Ru(CH2C(CH)CH2) bound to the mixed Al–Ru termination of RuAl(110) by r²SCAN+rVV10//rev-vdW-DF2 (remark: the same calculation in rev-vdW-DF2 missed its lab check; the slab's lower magnetic state isn't used) -> formation energy (against Ru(s), CH4(g) and H2(g)) 4.67 eV
cubic gallium monoarsenide, N–Sn defect pair (N_As–Sn_Ga), charge -1, atom: N with 3 Ga at 1.93 to 1.94 Å, part of the defect by PBEsol ΔSCF on r²SCAN geometries (remark: such values missed their lab check; one k-point can split like atoms by about 0.3 eV; less sure, as charge may have moved towards the hole) -> core-level N 1s binding-energy shift (relative to N on As's site at charge 0) -1.51 eV
tetragonal Hf0.5Zr0.5O2 (P42/nmc) doped with nitrogen on 3.12% of the anion sites, charge-balanced by oxygen vacancies on 1.56% of the O sites, clamped to the polar phase's (111) plane at 0% biaxial strain, in its own lowest orientation, one quasi-random Hf16Zr16O61N2 cell by r²SCAN+rVV10 (remark: not checked against measurements) -> mean optical permittivity 5.03
cubic yttrium sesquioxide, O–O defect pair (O_i–O_i), charge -2, C1 symmetry by r2SCAN -> bond length O-O (the shortest at the defect) 1.484 Å, mean distance from O to 4 Y neighbours (for the defect's O nearest to Y) 2.203 Å, net spin moment 0 μB
amorphous indium-zinc oxide (2:1 In:Zn), O atom (bonded to 4 Zn; to 1 In and 3 Zn without the defect; 2.70 Å from the defect) at interstitial H (charge -1; as a hydroxyl; nearest metals Zn at 2.4 Å, Zn at 2.6 Å, In at 2.7 Å, In at 2.8 Å and In at 2.8 Å) by r2SCAN (remark: not checked against measurements; a learned potential made the glass; it may ionize in a larger cell; metals trap two of the electrons, and in HSE06 such forms are almost never as stable as charge +1; without the cell's charged background, about 0.2 eV higher per unit of positive charge; with the core hole its sign may differ) -> initial-state O 1s binding-energy shift (relative to its element's mean in the defect-free film) -0.11 eV, initial-state O 1s binding-energy shift (relative to the same atom without the defect) -0.62 eV
amorphous indium-zinc oxide (5:1 In:Zn), O atom (bonded to 3 In; 3.06 Å from the defect) at interstitial H (charge -1; as H on metal; nearest metals In at 1.8 Å, In at 2.2 Å, In at 2.8 Å, In at 3.0 Å and In at 3.3 Å) by LAK on r²SCAN geometries (remark: such values missed their lab check; a learned potential made the glass; the structure isn't a minimum in HSE06; usually not the lowest form at this charge) -> quadrupole coupling C_Q of ¹⁷O 3.72 MHz
GaAl3P4 (space group P-43m), Ir on Ga's site, an ordered alloy by HSE06 (remark: a charge may not be stable) -> highest stable charge 2 e
B2H6/hydroxylated bixbyite In2O3(111), bridging OH density 3.4 nm⁻², coverage 0.56 per nm², reacted: split into 2 × BH2 (on O) and H2 (unbound), 4 B-H bonds opened and 1 H-H bond formed by r²SCAN+rVV10 (remark: not checked against measurements; electrons probably enter the slab's conduction band, so it's sensitive to the cell and method; other products may be lower) -> reactive adsorption energy from the gas (negative if exothermic) -0.95 eV
indium monoarsenide (InAs) (space group No. 216), under a constant hydrostatic pressure of 8 GPa, in tension along [111], other stresses relaxed, stress and strain counted from the hydrostatic state by PBEsol -> true tensile stress (at 1% tensile strain) 0.97 GPa, true tensile stress (at 2.5% tensile strain) 2.46 GPa, true tensile stress (at 5% tensile strain) 5.02 GPa, true tensile stress (at 7.5% tensile strain) 7.64 GPa, true tensile stress (at 10% tensile strain) 10.2 GPa, true tensile stress (at 12.5% tensile strain) 12.6 GPa
ZrSi2 (space group Cmcm), dissolved Na, rich limits set by the pure elements or spontaneous vacancies, ignoring other compounds by optB86b-vdW on r²SCAN geometries (remark: not checked against measurements) -> equilibrium activation energy of diffusion as an interstitial, from its most stable site (Zr-rich) 4.53 eV, equilibrium activation energy of diffusion as an interstitial, from its most stable site (Si-rich) 4.11 eV
reaction Ni(CH2CHCH2)Cp(g) + 3 CH3CH2OH(g) → Ni(s) + 8/3 CH3CHCH2(g) + 3 CH3CHO(g) by ωB97M(2) with measured sublimation enthalpies (remark: the same calculation in ωB97M-V missed its lab check) -> reaction enthalpy at 298 K 1.55 eV
wurtzite AlN (space group P63mc), Ru on Al's site, charge 0, spin 1/2, about C1 symmetry, nucleus: Ru with 4 N at 2.01 to 2.10 Å, part of the defect and with the most spin by PBEsol on HSE06 geometries -> net spin on the atom (in its Voronoi cell) 0.616 electrons
non-crystalline Ga2O3, Ga atom (bonded to 4 O at 1.80 to 1.87 Å), defect-free, quenched sample 7 by LAK on r²SCAN geometries (remark: such values missed their lab check; a learned potential made the glass) -> quadrupole coupling C_Q of ⁷¹Ga 15.2 MHz
isolated slab with 6 metal-atom layers built from bulk ferroelectric Pca21 Hf0.5Zr0.5O2 in the (100) orientation, polar axis c, Hf and Zr in alternate planes, with 2 H2O taken up on each face per 26 Å² cell by r²SCAN+rVV10 (remark: not checked against measurements) -> mean bond length of O bound to 2 cations (at the polarization's negative face) 2.01 Å, mean Bader charge of O bound to 2 cations (at the polarization's negative face) -1.26 e
hydrolysis of the In–As bond in the InAs cluster model In(OH)2(H2O)-AsH2 by H2O in aqueous solution, 4 further explicit waters, in pure water, hydrolysis by LC-ωPBE-D3(BJ)/SMD//B3LYP-D4 (remark: this method missed its lab check; the change with temperature is unreliable; the metal has fewer neighbors than in many solids, so may react far more easily than its film; the metal may hold too few waters; ωB97M-V's barriers on metals are below measured ones) -> log10 of the Eyring rate per bond in s⁻¹ (80 °C, in pure water) 0.2, log10 of the Eyring rate per bond in s⁻¹ (160 °C, in pure water) 0.6
splitting of surface-bound SiH(CH3)3 into surface-bound Si(CH3)3 and H on the molybdenum (110) surface already carrying 2.3 cyclopentadienyl ligands per square nanometer, 1.75 nm² cell by r²SCAN+rVV10//rev-vdW-DF2 (remark: the same calculation in rev-vdW-DF2 missed its lab check on clean surfaces' barriers; an adsorbed state may be short-lived) -> activation barrier from the adsorbed reactant 0.02 eV
the aqueous cleavage of the Si-O bond of Si(OH)3-OH by acid hydrolysis with H3O⁺, 2 further explicit waters, etchant at 1 mol/L, associative path by ωB97M-V/SMD//B3LYP-D4 (remark: this method missed its lab check; probably too high, as the hydronium must stay beside the bond) -> Gibbs energy barrier at 25 °C (largest rise from the reactants or any minimum reached first) 56.6 kJ/mol, log10 of the Eyring rate per bond in s⁻¹ (25 °C, 1 mol/L of etchant) 2.9, log10 of the second-order Eyring rate constant per bond in L mol⁻¹ s⁻¹ (25 °C, dilute limit) 2.9
H at an interstitial site in amorphous In-Mg-Zn oxide (In:Mg:Zn = 3:1:2 at. ratio), charge -1, with H bonded to Zn at 1.66 Å, In at 1.88 Å, and 2.52 Å from the nearest O by r2SCAN (remark: a learned potential made the glass; this method's wavenumbers just missed their lab check) -> highest harmonic wavenumber of H 1535 cm-1, Bader charge of H -0.43 e
W (space group Im-3m), ordered alloy with Mo on 1 of 16 W sites, neutral W15Mo cell of symmetry Pm-3m, in tension along [100], other stresses relaxed by r2SCAN -> true tensile stress (at 15% tensile strain) 32.3 GPa, true tensile stress (at 17.5% tensile strain) 32.2 GPa, true tensile stress (at 20% tensile strain) 29.6 GPa
vacant O site near the interface of orthorhombic-phase HfO2(100) on amorphous Al2O3, 0.1 Å into the amorphous Al2O3 from interface 2, at a site bonded to 2 Al + 2 Hf, Fermi level at the VBM of orthorhombic HfO2, against O2 molecules by HSE06 (remark: one site in one model; a lower structure may be missing; not checked against measurements) -> formation energy (charge +2) -2.70 eV
rocksalt magnesium monoxide, B–vacancy defect pair (B_Mg–V_O), charge +1, Cs symmetry, local vibrational mode: the 2nd highest of 2 by RPBE at r²SCAN's lattice (remark: its lab check passed, but had no case like this) -> harmonic wavenumber 914 cm-1
hafnon (hafnium(IV) silicate), P–H defect pair (P_Si–H_i), charge -1, spin 1/2, about C1 symmetry, nucleus: O with 1 P at 1.73 Å and 2 Hf at 2.09 to 2.12 Å, 1.73 Å from the atom with the most spin by HSE06 (remark: this charge is never the stable one; the sign means little, as η is near 1) -> quadrupole coupling eQVzz/h of ¹⁷O -3.68 MHz, field-gradient asymmetry η 0.93
amorphous gallium-zinc oxide (1:5 Ga:Zn), Zn atom (with a share of the trapped electrons; neighbours O at 1.89 and 2.11 Å; nearest metal Zn at 2.40 Å; 4.18 Å from the defect) at interstitial H (charge -1; as a hydroxyl; nearest metals Zn at 2.3 Å, Zn at 2.3 Å, Ga at 2.4 Å, Zn at 2.4 Å and Zn at 2.6 Å) by r2SCAN (remark: such values missed their lab check; a learned potential made the glass; it may ionize in a larger cell; metals trap two of the electrons, and in HSE06 such forms are almost never as stable as charge +1; the sign means little, as η is near 1) -> quadrupole coupling C_Q of ⁶⁷Zn -42.2 MHz, field-gradient asymmetry η 0.92
fluorine-doped silicate glass (SiOF) with 7 at% F (Si36F8O68 supercell), reaction Si-O + H2S → Si-SH + H-O of one molecule with one Si-O bond, at one 1.59 Å bond picked as typical, with the attacked Si bonded to 1 F and 3 O, and the leaving O to 2 Si at an angle of 153° to the bond by transition-state theory on r²SCAN+rVV10 (remark: not checked against measurements; the glass is a bond-switching model; rough, as the saddle's unstable mode wasn't resolved; the attacked bond doesn't fully break; no tunnelling or back reaction) -> log10 of the prefactor in s⁻¹ (including the zero-point term, 25 °C) 11.7, log10 of the rate constant in s⁻¹ (once the molecule is beside the bond, 400 °C) -6.0, log10 of the rate per bond in s⁻¹ (in equilibrium with the gas at 1 bar, 400 °C) -11.5, log10 of the prefactor in s⁻¹ (including the zero-point term, 400 °C) 11.6, log10 of the rate constant in s⁻¹ (once the molecule is beside the bond, 900 °C) 1.4, log10 of the rate per bond in s⁻¹ (in equilibrium with the gas at 1 bar, 900 °C) -4.5